Crystal  Theory  Remark  Result
GaN–Al0.8Y0.2O1.5 interface  r²SCAN with hybrid band edges  a learned potential made the glass  valence band offset (VBO, hole barrier) 1.543 eV
post-perovskite CaPtO3(110) on a rhombohedral Sr3P2O8(01-12) substrate  r²SCAN+rVV10 with HSE06 band edges  -  hole barrier from CaPtO3 into Sr3P2O8 2.90 eV; electron barrier from Sr3P2O8 into CaPtO3 -1.52 eV
film of body-centered tetragonal In(110) on hexagonal CdS(11-20)  r²SCAN+rVV10 with HSE06 band edges  this method failed a lab check: a barrier's change between two metals on one substrate  E_c − E_F at the interface 0.34 eV; E_F − E_v at the interface 1.85 eV
film of cubic AuZn(110) on hexagonal BeO(11-20)  r²SCAN+rVV10 with HSE06 band edges  this method failed a lab check: a barrier's change between two metals on one substrate  E_c − E_F at the interface 5.30 eV; E_F − E_v at the interface 4.29 eV